DFT results

DFT (PBEsol) predicts that Ga4SbAs2P in P-42m has a volume of 24 Å3/atom.

DFT (PBE) gives a 2D form of NiBr2 (nickel bromide) (uniaxial strain of +2% in the sheet plane, transverse to the shortest primitive vector) an ionization potential (IP) of 6.1 eV.

DFT (PBEsol) gives MnPt2Co in P3m1 (remark: not the ground state) a formation energy of 0.0 eV atom⁻¹.

DFT (PBEsol) gives CuAu-ordered GaInP2 a volume of 23 Å3/atom.

HSE06 hybrid DFT predicts that a 2D form of CdGeBr6 has an electron affinity χ of 5.1 eV.

revPBE+D3(BJ) predicts that SeS2 (selenium disulfide) in C2 (under an applied pressure of 4 GPa) (remark: doubtful) has a hole effective mass m_h* harmonically averaged over directions of 0.322 m0.

r2SCAN+rVV10 predicts that rock salt lanthanum monotelluride in Fm-3m has an electronic density of states near the Fermi level (within about 0.2 eV) of 0.681 states/eV per atom and an average Fermi velocity of 6.616 10⁵ m/s.

revTPSS gives Na5CoSO2 in P4/mmm (under biaxial strain of -1.5% in the (001) plane, other dimensions fixed) a net spin moment of 0.2 μB/atom.